the gas-phase ligand exchange SiH(CH3)3 + Si(CH3)3(N(CH3)2) → SiH(CH3)2(N(CH3)2) + Si(CH3)4 was studied in PBE0-D3(BJ)//ωB97X-D3(BJ) (remark: not checked against measurements), where its enthalpy of the singlet transition state relative to the separated reactants at 298 K equals 225.0 kJ/mol. Within PBE0-D3(BJ)//ωB97X-D3(BJ), the gas-phase formation of WF$_4$I$_2$ and HF from WF$_5$I and HI by protonolysis (remark: the same calculation in ωB97M-V missed its lab check on activation energies; part of the path wasn't followed, so the barrier may be higher) is found to have an enthalpy of the singlet transition state relative to the separated reactants at 298 K of 96.4 kJ/mol. the gas-phase reaction W((CH$_3$)$_3$CN)2(N(CH$_3$)$_2$)2 + N$_2$H$_4$ ⟶ W((CH$_3$)$_3$CNH)((CH$_3$)$_3$CN)(N(CH$_3$)$_2$)2(NH$_2$NH), an addition was studied in ωB97M-V//ωB97X-D3(BJ) (remark: not checked against measurements), where its enthalpy of the singlet transition state relative to the separated reactants at 298 K equals 74.5 kJ/mol. the gas-phase reaction Hf(CH3O)(MeCp)2(CH3) + Si(NH2)4 → Hf(CH3O)(MeCp)(CH3)(NH2) + Si(NH2)3(cyclo[C(CH3)CHCHCHCH]) (second reactant: a molecular model of an amino group; surface modeled: silicon nitride) was studied in PW6B95-D3(BJ)//ωB97X-D3(BJ) (remark: not checked against measurements; the saddle lies below the separated products; another of the model's groups binds in the highest saddle, which may lie too low), where its enthalpy of the singlet transition state relative to the separated reactants at 298 K equals 114.0 kJ/mol. the gas-phase protolysis TiH(CH3)Cp2 + H2 → TiH2Cp2 + CH4 was studied in PBE0-D3(BJ)//ωB97X-D3(BJ) (remark: the same calculation in ωB97M-V missed its lab check on activation energies; part of the path wasn't followed, so the barrier may be higher), where its enthalpy of the singlet transition state relative to the separated reactants at 298 K equals 19.6 kJ/mol. Within r2SCAN-D4//ωB97X-D3(BJ), the gas-phase ligand exchange SiBr4 + In(CH3)3 → SiBr3CH3 + In(CH3)2Br (remark: not checked against measurements) is found to have an enthalpy of the singlet transition state relative to the separated reactants at 298 K of 89.1 kJ/mol. the gas-phase reaction of Mo(N(CH$_3$)$_2$)4 with Si$_2$H$_6$ to form Mo(N(CH$_3$)$_2$)3(SiH$_3$) and SiH$_3$N(CH$_3$)$_2$ was studied in ωB97M-V//ωB97X-D3(BJ) (remark: not checked against measurements), where its enthalpy of the singlet transition state relative to the separated reactants at 298 K equals 62.6 kJ/mol. the silylation channel of the gas-phase ZnCl$_2$ + Si$_2$Cl$_6$ reaction leading to Zn(SiCl$_3$)Cl + SiCl$_4$ was studied in CCSD(T)//ωB97X-D3(BJ) (remark: not checked against measurements; its basis overbinds saddles with such heavy atoms, so the barrier is probably too low), where its enthalpy of the singlet transition state relative to the separated reactants at 298 K equals 156.3 kJ/mol. the gas-phase formation of Rh(CH$_3$O)F$_5$ and HF from RhF$_6$ and CH$_3$OH by protonolysis was studied in PBE0-D3(BJ)//ωB97X-D3(BJ) (remark: the same calculation in ωB97M-V missed its lab check on activation energies; spin-contaminated; part of the path wasn't followed, so the barrier may be higher), where its ΔH‡(298 K) relative to separated reactants on the doublet surface equals 54.4 kJ/mol. vapor-phase SiF$_2$ insertion into a bond of GeH$_4$ producing GeH$_3$SiHF$_2$ was studied in PW6B95-D3(BJ)//ωB97X-D3(BJ) (remark: the same calculation in ωB97M-V missed its lab check on activation energies), where its enthalpy of the singlet transition state relative to the separated reactants at 298 K equals 118.7 kJ/mol. Within PBE0-D3(BJ)//ωB97X-D3(BJ), the metathesis reaction NbBr$_5$ + SiH$_2$I$_2$ → NbBr$_4$I + SiH$_2$BrI in the gas phase (remark: not checked against measurements) is found to have an enthalpy of the singlet transition state relative to the separated reactants at 298 K of 52.9 kJ/mol. the metathesis reaction RuH$_3$(O)F + SiH$_4$ → RuH$_4$(O) + SiH$_3$F in the gas phase was studied in PBE0-D3(BJ)//ωB97X-D3(BJ) (remark: not checked against measurements; a species has a lower, rearranged form), where its enthalpy of the singlet transition state relative to the separated reactants at 298 K equals 9.0 kJ/mol. Within PBE0-D3(BJ)//ωB97X-D3(BJ), the gas-phase formation of Si(OCH$_2$CH$_3$)(OCH$_3$)$_3$ and CH$_3$OH from Si(OCH$_3$)$_4$ and CH$_3$CH$_2$OH by protonolysis (remark: the same calculation in ωB97M-V missed its lab check on activation energies) is found to have an enthalpy of the singlet transition state relative to the separated reactants at 298 K of 76.7 kJ/mol. the gas-phase ligand exchange Pt(CH3)3Cp + Al(CH3)3 → Pt(CH3)4 + Al(CH3)2Cp was studied in ωB97M-V//ωB97X-D3(BJ) (remark: not checked against measurements; the saddle lies below the separated products), where its enthalpy of the singlet transition state relative to the separated reactants at 298 K equals 48.6 kJ/mol. the gas-phase abstraction Rh(EtCp)(chd) + CH3 → Rh(cyclo[CH2CHCHCHCHCH])(EtCp) + CH4 (chd: 1,3-cyclohexadiene) was studied in PW6B95-D3(BJ)//ωB97X-D3(BJ) (remark: the same calculation in ωB97M-V missed its lab check on activation energies), where its ΔH‡(298 K) relative to separated reactants on the doublet surface equals 18.9 kJ/mol. Within PW6B95-D3(BJ)//ωB97X-D3(BJ), the gas-phase formation of Al(CH$_3$)BrCl and CH$_4$ from Al(CH$_3$)$_2$Cl and HBr by protonolysis (remark: the same calculation in ωB97M-V missed its lab check on activation energies) is found to have an enthalpy of the singlet transition state relative to the separated reactants at 298 K of 2.5 kJ/mol. Within r2SCAN-D4//ωB97X-D3(BJ), the gas-phase formation of CoI(CO)$_3$ and CH$_3$CHCH$_2$ from Co(CH$_2$CHCH$_2$)(CO)$_3$ and HI by protonolysis (remark: the same calculation in ωB97M-V missed its lab check on activation energies) is found to have an enthalpy of the singlet transition state relative to the separated reactants at 298 K of 68.1 kJ/mol. the gas-phase formation of Zr(PH$_2$)Cl$_3$ and HCl from ZrCl$_4$ and PH$_3$ by protonolysis was studied in PW6B95-D3(BJ)//ωB97X-D3(BJ) (remark: the same calculation in ωB97M-V missed its lab check on activation energies), where its enthalpy of the singlet transition state relative to the separated reactants at 298 K equals 141.7 kJ/mol. Within ωB97M-V//ωB97X-D3(BJ), the gas-phase reaction MoOCl$_3$ + HN(CH$_3$)$_2$ → MoO(N(CH$_3$)$_2$)Cl$_2$ + HCl (remark: this method missed its lab check on activation energies) is found to have a ΔH‡(298 K) relative to separated reactants on the doublet surface of 11.8 kJ/mol. Within PW6B95-D3(BJ)//ωB97X-D3(BJ), the gas-phase formation of Ti(OH)$_2$Br$_2$ and HBr from Ti(OH)Br$_3$ and H$_2$O by protonolysis (remark: the same calculation in ωB97M-V missed its lab check on activation energies) is found to have an enthalpy of the singlet transition state relative to the separated reactants at 298 K of 36.9 kJ/mol. the gas-phase abstraction Rh(cod)Cp + F → Rh(cyclo[CH2CH2CHCHCH2CHCHCH])Cp + HF (cod: 1,5-cyclooctadiene) was studied in ωB97M-V//ωB97X-D3(BJ) (remark: this method missed its lab check on activation energies), where its ΔH‡(298 K) relative to separated reactants on the doublet surface equals -135.2 kJ/mol. Within PBE0-D3(BJ)//ωB97X-D3(BJ), the gas-phase reaction of SnCl$_2$ with CH$_3$C(O)OH giving Sn(CH$_3$C(O)O)Cl and HCl (remark: the same calculation in ωB97M-V missed its lab check on activation energies; the saddle lies below the separated products) is found to have an enthalpy of the singlet transition state relative to the separated reactants at 298 K of -1.6 kJ/mol. the gas-phase ligand exchange SiH(CH2CH3)2(CH3) + Zn(C2H5)2 → SiH(CH2CH3)3 + Zn(C2H5)(CH3) was studied in PW6B95-D3(BJ)//ωB97X-D3(BJ) (remark: not checked against measurements), where its enthalpy of the singlet transition state relative to the separated reactants at 298 K equals 168.9 kJ/mol. Within r2SCAN-D4//ωB97X-D3(BJ), the gas-phase formation of Ti(OH)$_4$ and HF from Ti(OH)$_3$F and H$_2$O by protonolysis (remark: the same calculation in ωB97M-V missed its lab check on activation energies; the saddle lies below the separated products) is found to have an enthalpy of the singlet transition state relative to the separated reactants at 298 K of 19.1 kJ/mol. the metathesis reaction HfF$_4$ + SiCl(CH$_3$)$_3$ → HfClF$_3$ + SiF(CH$_3$)$_3$ in the gas phase was studied in PBE0-D3(BJ)//ωB97X-D3(BJ) (remark: not checked against measurements), where its enthalpy of the singlet transition state relative to the separated reactants at 298 K equals 36.1 kJ/mol. the gas-phase abstraction Ni(Me-amd)2 + OH → Ni(CH3NC(CH2)NCH3)(Me-amd) + H2O (Me-amd: N,N'-dimethylacetamidinate) was studied in r2SCAN-D4//ωB97X-D3(BJ) (remark: the same calculation in ωB97M-V missed its lab check on activation energies; the saddle lies below the separated products), where its ΔH‡(298 K) relative to separated reactants on the doublet surface equals -119.2 kJ/mol. Within ωB97M-V//ωB97X-D3(BJ), the gas-phase formation of Ga(C$_2$H$_5$)(OH)$_2$ and C$_2$H$_6$ from Ga(C$_2$H$_5$)$_2$(OH) and H$_2$O by protonolysis (remark: this method missed its lab check on activation energies) is found to have an enthalpy of the singlet transition state relative to the separated reactants at 298 K of 51.3 kJ/mol. the gas-phase silylation Ni(Me-amd)2 + Si2H6 → Ni(Me-amd)(SiH3) + SiH3N(C(CH3)(NCH3))(CH3) (Me-amd: N,N'-dimethylacetamidinate) was studied in PW6B95-D3(BJ)//ωB97X-D3(BJ) (remark: not checked against measurements; the saddle lies below the separated products; a far lower saddle may exist), where its ΔH‡ (298 K, triplet path, vs. separated reactants) equals 44.4 kJ/mol. the gas-phase silylation Ni(dmap)2 + Si2H6 → Ni(SiH3)(dmap) + SiH3OCH(CH2N(CH3)2)(CH3) (dmap: 1-dimethylamino-2-propoxide) was studied in PBE0-D3(BJ)//ωB97X-D3(BJ) (remark: not checked against measurements; spin-contaminated), where its enthalpy of the singlet transition state relative to the separated reactants at 298 K equals 52.3 kJ/mol. the metathesis reaction SiH(CH$_3$)$_3$ + GeH$_4$ → SiH$_2$(CH$_3$)$_2$ + GeH$_3$CH$_3$ in the gas phase was studied in CCSD(T)//ωB97X-D3(BJ) (remark: not checked against measurements; its basis overbinds saddles with such heavy atoms, so the barrier is probably too low), where its enthalpy of the singlet transition state relative to the separated reactants at 298 K equals 328.6 kJ/mol. Within PBE0-D3(BJ)//ωB97X-D3(BJ), the gas-phase protolysis Rh(Me-amd)(CO)2 + PH3 → Rh(PH2)(CO)2 + HMe-amd (HMe-amd: N,N'-dimethylacetamidine, Me-amd: N,N'-dimethylacetamidinate) (remark: the same calculation in ωB97M-V missed its lab check on activation energies; the saddle lies below the separated products) is found to have an enthalpy of the singlet transition state relative to the separated reactants at 298 K of 16.1 kJ/mol. Within PW6B95-D3(BJ)//ωB97X-D3(BJ), the gas-phase abstraction Cu(P(CH3)3)(acac) + NH2 → Cu(P(CH2)(CH3)2)(acac) + NH3 (acac: acetylacetonate) (remark: the same calculation in ωB97M-V missed its lab check on activation energies) is found to have a ΔH‡(298 K) relative to separated reactants on the doublet surface of -26.7 kJ/mol.